Computed values

## orthorhombic Sr3AsSb [Pmmn]
DFT-PBEsol results
CBM effective mass: 0.42 m0

## trigonal LiLuTe2 [P-3m1]
DFT-r2SCAN results
CBM effective mass: 0.48 m0

## trigonal MgHgZn2Te4 [P3m1]
DFT-HSE06 results
CBM effective mass: 0.10 m0

## CdBeZnHgTe4 [I-4]
DFT-HSE06 results
CBM effective mass: 0.11 m0

## Mg2HgSe3 [Cc]
MS0 results
CBM effective mass: 0.19 m0

## Cd3ZnSTe2Se [Pm]
DFT-HSE06 results
CBM effective mass: 0.12 m0

## tetragonal LaBiO4 [I4_1/a]
DFT-r2SCAN results
CBM effective mass: 0.48 m0

## tetragonal KNaCdSnS4 [I-4]
DFT-PBEsol results
CBM effective mass: 0.28 m0

## tetragonal Ba4Na4Se3SF4 [I4mm]
DFT-PBEsol results
CBM effective mass: 0.33 m0

## tetragonal CsRbPdH4 [I-4m2]
DFT-HSE06 results
CBM effective mass: 0.70 m0

## monoclinic CsKAl2Te4 [C2]
DFT-PBEsol results
CBM effective mass: 0.80 m0

## CaTlBr3 [P21/m], sheet, 2 layers
DFT (LDA) results
CBM effective mass: 0.73 m0

## orthorhombic InTiF5 [Imm2]
DFT-PBEsol results
remark: doubtful
CBM effective mass: 3.07 m0

## Ba2NiF6 [P-3m1]
r²SCAN+rVV10 results
remark: doubtful
CBM effective mass: 4.96 m0

## orthorhombic Ga2BN2P [Imm2]
vdW-DF-cx results
CBM effective mass: 0.35 m0

## monoclinic ScInGa2Al3N7 [Cm]
DFT-PBEsol results
CBM effective mass: 0.27 m0

## monoclinic ZrSnPtS6 [Cm], 2D sheet, layer count 1
optB88-vdW results
CBM effective mass: 0.95 m0

## MgSnPAs [Cc]
DFT-r2SCAN results
CBM effective mass: 0.13 m0

## triclinic Ca10N4Se3S [P1]
DFT-PBEsol results
CBM effective mass: 0.30 m0

## tetragonal Ba2Ca2SbBiS [I4mm]
DFT-r2SCAN results
CBM effective mass: 0.24 m0

## CsTiSeS2 [P-1]
DFT-PBEsol results
remark: doubtful
CBM effective mass: 1.39 m0

## tetragonal Cs4Cl3Br [I4/mmm]
HLE17 results
CBM effective mass: 0.48 m0

## monoclinic Zn3CdSi4As8 [C2]
DFT-PBEsol results
CBM effective mass: 0.08 m0

## CaZnAsH [R-3m]
mBEEF results
CBM effective mass: 0.46 m0